{"compound": "uncovered W(110) vs. NH2/NH-terminated amorphous Si3N4 (4.3 and 4.3 per nm² respectively)", "system": "initial uptake of Mo(CO)6 after the inhibitor isopropanol (100 Pa; a full layer wherever it stays), precursor gas at 10 Pa", "method": "transition-state theory on optB88-vdW//r²SCAN+rVV10 (no better than guessing on published processes)", "remark": "r2SCAN+rVV10 missed its lab check on sticking probabilities; first steps on ideal surfaces, not a film's selectivity; one patch of a glass that a learned potential made; the slab has a lower form; this approach missed its lab check on selectivity; uptake on Si3N4 is rough; uptake on W(110) is rough", "base-10 logarithm of the uptake rate on W(110) relative to Si3N4 at 150 °C": -6.9, "base-10 logarithm of the uptake rate on W(110) relative to Si3N4 at 250 °C": -6.0, "base-10 logarithm of the uptake rate on W(110) relative to Si3N4 at 350 °C": -5.3}